## Cu<sub>2</sub>La<sub>3</sub>Zn (space group Cmmm, no. 65)
DFT (r2SCAN) results
La–Cu nearest-neighbor distance: 3.08 Å
La–Zn nearest-neighbor distance: 3.19 Å

## As<sub>2</sub>FeLiRb<sub>2</sub> (space group Ibam, no. 72)
r2SCAN+rVV10 results
mean Bader charge on rubidium atoms: 0.71 e
mean Bader charge on lithium atoms: 0.86 e
mean Bader charge on iron atoms: 0.67 e
mean Bader charge on arsenic atoms: -1.48 e

## AgAu<sub>2</sub> (space group Pnma, no. 62)
DFT (r2SCAN) results
mean Bader charge on silver atoms: 0.26 e
mean Bader charge on gold atoms: -0.13 e

## FeO<sub>3</sub>Pr perovskite
DFT (r2SCAN) results
T<sub>N</sub> (without 4f moments): 649 K
mean-field transition temperature T<sub>MF</sub> without 4f moments: 880 K
paramagnetic Curie temperature θ<sub>p</sub> with 4f moments omitted: -811 K
magnon bandwidth W: 101 meV
maximum spin-wave velocity: 35 km/s

## C<sub>20</sub>H<sub>18</sub>N<sub>4</sub>O<sub>4</sub> (space group P-1, no. 2)
r2SCAN+rVV10 results
electron occupation of the 2p subshell per nitrogen atom: 3.4
occupied N 2p band center relative to the valence band maximum: -4.63 eV

## FeK<sub>3</sub>O<sub>9</sub>Te<sub>2</sub> (space group P-3m1, no. 164)
r2SCAN+U results
electron occupation of the 3p subshell per potassium atom: 6.0
occupied K 3p band center relative to the Fermi level: -10.90 eV
electron occupation of the 3d subshell per iron atom: 5.6
occupied Fe 3d band center relative to the Fermi level: -6.03 eV
electron occupation of the 5s subshell per tellurium atom: 0.7
occupied Te 5s band center relative to the Fermi level: -10.07 eV

## Al<sub>3</sub>BaPt<sub>2</sub> (space group C2/m, no. 12)
DFT (r2SCAN) results
V/N: 21.2 Å³/atom

## H<sub>2</sub>Te (hydrogen telluride) (space group P2<sub>1</sub>/m, no. 11)
r2SCAN+rVV10 results
unscreened free-electron (Drude) plasma energy: 5.87 eV
lowest principal unscreened plasma frequency: 0.17 eV
lowest bulk plasmon energy: 4.81 eV
onset of interband transitions: 0.34 eV
transparency bandwidth above the plasmon resonance: 1.19 eV
plasmonic quality factor −ε<sub>1</sub>/ε<sub>2</sub> at 633 nm: 5.9

## Ca<sub>2</sub>ErPaSb<sub>4</sub> (space group P2/m, no. 10)
r2SCAN+rVV10 results
energy offset between the first and second valence bands: 0.00 eV

## Cu<sub>2</sub>S<sub>3</sub>Sr<sub>2</sub> (space group C2/m, no. 12)
DFT (r2SCAN) results
absolute value of the nuclear quadrupole coupling constant of copper: 54.8 MHz
highest zero-field quadrupole resonance frequency of the Cu nuclei: 27.6 MHz

## Bi<sub>12</sub>O<sub>20</sub>Ru (space group I23, no. 197)
hybrid DFT (HSE06) results
computed electronic band gap: 2.08 eV

## Si<sub>4</sub>Ti<sub>2</sub>V<sub>3</sub> (space group P2<sub>1</sub>/c, no. 14)
DFT (r2SCAN) results
V/N: 13.7 Å³/atom

## B<sub>2</sub>InLi<sub>3</sub>O<sub>6</sub> (space group P2<sub>1</sub>/c, no. 14)
DFT (r2SCAN) results
rate of change of the band gap with pressure: 54.0 meV/GPa
computed derivative of the band gap with respect to ln V: -4.53 eV
computed direct band gap deformation potential ∂E<sub>g</sub>,dir/∂ln V: -4.53 eV
inverse volume compressibility: 84.0 GPa

## PtSi<sub>2</sub> (space group C2/m, no. 12)
DFT (r2SCAN) results
elastic stiffness constant C<sub>44</sub>: 25.4 GPa
elastic stiffness constant C<sub>55</sub>: 106 GPa
elastic stiffness constant C<sub>66</sub>: 49.6 GPa
elastic stiffness constant C<sub>15</sub>: -35.2 GPa
elastic stiffness constant C<sub>25</sub>: 22.9 GPa
elastic stiffness constant C<sub>35</sub>: -19.5 GPa

## I<sub>2</sub>SiY<sub>2</sub> (space group P-3m1, no. 164)
r2SCAN+rVV10 results
absolute value of the nuclear quadrupole coupling constant of iodine: 27.6 MHz
highest zero-field quadrupole resonance frequency of the I nuclei: 8.29 MHz

## AlF<sub>6</sub>Np (space group Fm-3m, no. 225), 237Np Mössbauer spectrum
DFT (r2SCAN) results
δ<sub>IS</sub> (Np, rel. to NpAl<sub>2</sub>): 39 mm/s